Computed values

Σ5 (310)[001] symmetric tilt coincidence-site-lattice boundary in CsCl-type RuAl with Sn occupying the Ru site, substitutional at a Ru site 3.2 Å from the GB plane, one solute per 0.84 nm² | r²SCAN (remark: not checked against measurements) | segregation energy from substitutional solution in the RuAl bulk (negative when the solute is bound) 0.58 eV
[Mg(H$_2$PO$_4$)(H$_2$O)$_5$]+ (solvent: water), octahedral, singlet, ligand bound by 1 phosphoryl O, protonated at phosphoryl O ×2; ligand, in any protonation state: phosphate | ωB97M-V/SMD//B3LYP-D4 with no outer waters | Wiberg bond order from Mg to the ligand's phosphoryl O 0.11 | WBI(Mg–OH₂) 0.09
Ir(111), with a quarter layer of O in fcc hollows (2×2), after adsorbing 7.9 Cl per nm², surface unit cell of 1.02 nm² | r²SCAN+rVV10 | initial mean Bader charge of surface Ir later bonded to 1 added Cl 0.16 e | average Bader charge on surface Ir atoms with 1 added Cl, after surface modification 0.34 e | mean length of the intact back bonds to Ir, O before the modification (surface Ir bonded to 1 Cl of the added atoms) 2.664 Å | mean length of the intact back bonds to Ir, O after the modification (surface Ir bonded to 1 Cl of the added atoms) 2.657 Å
amorphous gallium-zinc oxide (5:1 Ga:Zn), Ga atom (bonded to 5 O; 3.88 Å from the defect) at an O vacancy holding one H (charge -1; as H on metal; the missing O was bonded to 2 Ga and 1 Zn; nearest metals Ga at 1.2 Å, Ga at 1.8 Å, Zn at 2.5 Å, Ga at 3.3 Å and Ga at 3.3 Å) | LAK on r²SCAN geometries (remark: such values missed their lab check; a learned potential made the glass; metals trap two of the electrons, and in HSE06 such forms are almost never as stable as charge +1) | ⁷¹Ga quadrupole coupling constant (C_Q) 9.0 MHz
HF on the bare p(2×2)-reconstructed Ge(100) surface with buckled dimers, coverage 0.78 × 10¹⁴ cm⁻², molecular state | r²SCAN+rVV10 | net Bader charge of the adsorbate -0.05 e | vacuum level shift upon adsorption 0.07 eV
COOH adsorbed on (110)-oriented molybdenum after prior adsorption of 2.3 C₅H₅ groups per nm², 1.75 nm² surface supercell | rev-vdW-DF2 (remark: this method missed its lab check on clean surfaces; the clean surface's cell may differ in width) | E$_{ads}$ − E$_{ads}$(clean surface), positive if weaker -0.10 eV
alpha-Al$_2$O$_3$ (R-3c), $\mathrm{As_{O}}$ center, q = +5, As relaxed into a vacancy–As_i-like complex, phonon–electron scattering omitted, n$_{def}$ = 1 × 10^20 cm^-3 | PBEsol (partly with r²SCAN force constants) + T-matrix and Boltzmann transport (remark: the same calculation in r2SCAN missed its lab check on dopants that give free carriers; the defect's scattering is probably a little low; rough, as an atom is too loosely held to be harmonic) | average phonon-defect scattering rate at 2 THz due to force-constant changes only 12 ns⁻¹ | average phonon-defect scattering rate at 3 THz due to force-constant changes only 75 ns⁻¹ | average phonon-defect scattering rate at 4 THz due to force-constant changes only 180 ns⁻¹ | average phonon-defect scattering rate at 6 THz due to force-constant changes only 390 ns⁻¹ | average phonon-defect scattering rate at 8 THz due to force-constant changes only 330 ns⁻¹ | average phonon-defect scattering rate at 12 THz due to force-constant changes only 320 ns⁻¹
α-cristobalite SiO2(101) with 4.9 single silanols per nm², C atom (bonded to 3 H and Al; one of 2 alike) of intact adsorbed AlMe2F, coverage 0.61 per nm² | HSE06 ΔSCF on r²SCAN+rVV10 geometries (remark: its lab check passed, but had no case like this) | BE(C 1s) relative to E$_{vac}$ of the surface prior to adsorption (single-line experimental calibration) 288.83 eV
H$_2$O$_2$ oxidation of the Ge–Ge linkage of Ge(GeH$_3$)F$_2$-GeH$_3$ (a molecular model of germanium) in water, 3 extra explicit H2O, [etchant] = 1 M, multistep oxidation pathway | ωB97M-V/SMD//B3LYP-D4 (remark: this method missed its lab check; ωB97M-V's barriers for Ge and SiGe are far above those from measured etch rates) | Gibbs energy of activation at 25 °C taken as the largest increase from the reactants or any preceding minimum 118.7 kJ mol⁻¹ | log10 of the Eyring rate constant per bond (s⁻¹) at 25 °C and 1 M etchant -8.0 | Eyring log(k$_2$/M⁻¹ s⁻¹) per bond at 25 °C and infinite dilution -8.0
Rh (Fm-3m), free-standing wire, 0.43 nm across and running along [100],, 4 atoms per period | r²SCAN (remark: magnetic here, unlike the bulk, perhaps spuriously) | largest local magnetic moment on any atom 1.45 μ_B | Σμ_i over all atoms in the 4-atom cell 5.80 μ_B
gaseous Ru(allyl)(CO)3, name: (allyl)tricarbonylruthenium | ωB97X-D3(BJ) | Hirshfeld charge q(Ru) 0.27 e | q$_{Hirshfeld}$(allyl) -0.10 e | Hirshfeld charge on each CO ligand -0.04 e | Hirshfeld spin population ρ$_{spin}$(Ru) 0.63 | Hirshfeld spin population on the allyl ligand 0.11 | Hirshfeld spin population per carbonyl ligand 0.07
one Pd atom on free-standing graphene with a six-atom hole (one ring) whose 6 rim atoms are replaced by O | r²SCAN+rVV10 (remark: not checked against measurements) | permeation barrier across the sheet, referenced to the landing site 1.12 eV
BH$_3$ on unpassivated NiAl(110), coverage 1.08 × 10¹⁴ cm⁻², molecular state | RPBE (remark: the same calculation in r2SCAN+rVV10 missed its lab check; counts from the monomer, though the vapour can be largely dimers) | adsorption energy E$_{ads}$ (negative = exothermic) -1.24 eV
the reaction Me-amd* + HCOOH* → HMe-amd* + HCOO* on Ni(111), HMe-amd: N,N'-dimethylacetamidine, Me-amd: N,N'-dimethylacetamidinate | RPBE//rev-vdW-DF2 (remark: not checked against measurements) | reaction energy relative to isolated adsorbed species, without coadsorbate interactions -0.05 eV
HfCl$_4$/W(110), clean surface, coverage 0.88 × 10¹⁴ cm⁻², molecular state | vdW-DF2 | shortest bond length between an Hf atom of the adsorbate and an W atom of the surface 2.83 Å
amorphous Ga2O3, Ga atom (neighbours O at 1.85, 1.86, 1.87 and 1.96 Å; nearest metal Ga at 3.03 Å; 2.27 Å from the defect) at an O vacancy (charge +1; the missing O was bonded to 3 Ga; nearest metals Ga at 1.7 Å, Ga at 2.3 Å, Ga at 3.1 Å, Ga at 3.3 Å and Ga at 3.6 Å) | LAK on r²SCAN geometries (remark: not checked against measurements; a learned potential made the glass; the isotropic part lacks core polarization; this form is never the stable one in HSE06) | isotropic average Tr(A)/3 of the ⁶⁹Ga hyperfine tensor -34.0 MHz | principal value of A(⁶⁹Ga) with the smallest magnitude -23.7 MHz | principal ⁶⁹Ga HFCC (middle in magnitude) -38.3 MHz | principal ⁶⁹Ga hyperfine coupling constant of largest magnitude -39.9 MHz
[MoF(OH)$_5$]²⁻(aq), octahedral, S = 1 | ωB97M-V/SMD//B3LYP-D4 with 12 explicit outer waters | total IAO charge of the explicit outer hydration shell -0.66 e
dipolar dissociation (DD) channel e⁻ + PH$_2$(OH) → [OH]⁻ + [PH$_2$]⁺ + e⁻ (gas phase) | PBE0-D3(BJ)//ωB97X-D3(BJ) (remark: not checked against measurements) | 0 K thermochemical limit for the reaction 12.06 eV
Ge5 Ir3 La2 (Ibam), at the r2SCAN equilibrium geometry, lattice constants ordered c < a < b | PBEsol | ballistic-limit conductance per cross-sectional area, current crossing the (001) plane 0.242 ×10¹⁵ S/m² | ballistic-limit conductance per cross-sectional area, current crossing the (100) plane 0.224 ×10¹⁵ S/m² | ballistic-limit conductance per cross-sectional area, current crossing the (010) plane 0.217 ×10¹⁵ S/m² | ballistic-limit conductance per cross-sectional area, current crossing the (110) plane 0.235 ×10¹⁵ S/m² | ballistic-limit conductance per cross-sectional area, current crossing the (101) plane 0.239 ×10¹⁵ S/m² | ballistic-limit conductance per cross-sectional area, current crossing the (011) plane 0.246 ×10¹⁵ S/m²
surface decomposition of SiH$_3$CH$_3$* to SiH$_2$CH$_3$* + H* on the Si termination of tetragonal-phase WSi$_2$(112) | rev-vdW-DF2 (remark: not checked against measurements) | reaction energy relative to isolated adsorbed species, without coadsorbate interactions -1.17 eV
free-standing (-111) slab of monoclinic (P21/c) HfO$_2$ with 5 cation layers, with 1 adsorbed HF per face in a 44 Å² surface unit cell | LDA on r²SCAN+rVV10 geometries (remark: not checked against measurements; sensitive to the arrangement of H) | absolute electrostatic potential energy difference between the vacuum regions on either side of the slab 0.69 eV
SiCl/ScSi(010) (Sc/Si-terminated, axis convention c < a < b) | rev-vdW-DF2 (remark: a bond is so stretched that an adsorbate may be little more than its pieces) | shortest bond from adsorbate Si to surface Si 2.34 Å | closest Si(ads)–Sc(surf) contact 2.71 Å | closest Cl(ads)–Sc(surf) contact 2.71 Å
gas-phase reaction Mo(NEtMe)4 → Mo(NEtMe)3 + NEtMe | ωB97M(2)//PBE0-D3(BJ) (remark: not checked against measurements) | bond-breaking enthalpy at 298 K 302.8 kJ mol⁻¹
gas-phase reaction WOBr4 → WBr4 + O | rev-vdW-DF2//PBE0-D3(BJ) (remark: not checked against measurements) | molar enthalpy of reaction at 298 K 646.8 kJ mol⁻¹
gas-phase formation of MoO$_2$(SiCl$_3$)Cl and HCl from MoO$_2$Cl$_2$ and SiHCl$_3$ by silylation | PW6B95-D3(BJ)//ωB97X-D3(BJ) (remark: not checked against measurements) | activation enthalpy ΔH‡ at 298 K for the singlet pathway from isolated reactants 169.8 kJ mol⁻¹
gas-phase electron-impact dissociative ionization GaCl$_2$ + e⁻ → Cl⁺ + GaCl + 2e⁻ | CCSD(T)//ωB97X-D3(BJ) (remark: not checked against measurements) | 0 K thermochemical limit for the reaction 14.86 eV
Al_Si at the (131) twin boundary in C54 TiSi$_2$, most stable site, one solute atom per 0.73 nm², with a the shortest axis and c the longest | r²SCAN | shortest Al-Si distance from the solute 2.53 Å | shortest Al-Ti distance from the solute 2.67 Å | Bader charge of solute Al 1.18 e | Voronoi cell volume of the Al solute 14.5 Å^3
Ru (P6$_3$/mmc), Al substituting for Ru at the unstable stacking fault for 1/3[1-100] slip on (0001) | RPBE on r²SCAN geometries (remark: not checked against measurements; the reference site may not be converged) | ΔE$_{seg}$ (site adjacent to the fault plane, nearest position, negative = segregation favored) -0.477 eV
wurtzite AlN, $\mathrm{C_{i}}$ center, charge +1, spin 1/2, about Cs symmetry, nucleus: N with 4 Al at 1.85 to 1.91 Å, 3.68 Å from the atom with the most spin, mean of 2 alike | HSE06 | atomic p spin population ρ$_p$ (PAW sphere) 0.009 electrons
adsorbate-free Co(0001) surface, ordered monolayer of the carboxylic acid C7H6O2 (R-COOH → RCOO* + ½ H2, R = phenyl), 3.17 × 10¹⁴ molecules/cm², 1 per cell | r²SCAN+rVV10 on rev-vdW-DF2 geometries (remark: not checked against measurements; uncertain by about 0.2 μB) | change in slab spin moment due to the molecular overlayer (ferromagnetic state) 0.5 μB per molecule
Si(100)-(2×1) with two H per dimer, one on each dimer atom, tetrakis(dimethylamido)molybdenum adsorbed, in-plane cell area 1.18 nm², pressure of the gas 10 Pa | transition-state theory on optB88-vdW//r²SCAN+rVV10 (remark: not checked against measurements; an electron probably moves on adsorption) | log10 of the fractional coverage of physisorbed or chemisorbed intact molecules in equilibrium with the gas at 250 °C, not counting reactions -6.3
gas-phase dissociative ionization e⁻ + VO(OiPr)2 → VO(OiPr)⁺ + OiPr + 2 e⁻ | ωB97M-V//ωB97X-D3(BJ) (remark: not checked against measurements) | 0 K thermochemical limit for the reaction 11.86 eV